DFT results

Compound	Symmetry	Functional	Formation energy [eV/atom]
AlSb₂O₆	P4₂/mnm, tetragonal	DFT-r2SCAN	-1.89